DFT results

formula & space group & theory & result \\
\hline
KNa5Ba3O6 & P21/m & r2SCAN+rVV10 & density 4.23 g/cm³; energy above competing phases 22 meV/atom; cohesive energy 3.95 eV/atom \\
Al1 Ga1 In2 N4 & I-4 & DFT (r2SCAN) & net moment 0.00 μB/atom \\
NaTaSe2 & P-6m2 & G0W0 with spin-orbit coupling & calculated band gap 0.78 eV \\
Ba1 Ca1 Se8 Si4 Sr8 & Pmn21 & hybrid DFT (HSE06) & calculated band gap 1.62 eV \\
Ca4HfTi3O12 & P21/c & Slack's formula on r2SCAN's elastic constants & lattice thermal conductivity at 300 K by Slack's formula 9.9 W/(m K) \\
Bi1 K1 Mo1 O8 W1 & I-4 & r2SCAN+rVV10 & net moment 0.00 μB/atom \\
SrCaYRuO6 & Pc & hybrid DFT (HSE06) & calculated least direct gap 2.83 eV \\
PbZr2O6 & Pbca & DFT (r2SCAN) & shear modulus 74 GPa; Young's modulus 192 GPa \\
As1 In2 P1 & Pna21 & DFT (r2SCAN) & net moment 0.00 μB/atom \\
copper tantalum telluride & P-43m & r2SCAN+rVV10 & energy of formation -0.29 eV/atom \\
LiSr4SiS4 & Pban & hybrid DFT (HSE06) & calculated least direct gap 1.83 eV \\
zirconium silicon selenide & P4/nmm & DFT-PBEsol & mean surface energy of the equilibrium shape 0.65 J/m²; share of the equilibrium shape on its main form of face 69 %; flatness of the equilibrium shape 4.73; elongation of the equilibrium shape 1; sphericity of the equilibrium shape 0.64; formation energy of a 5 nm particle -1.047 eV per atom \\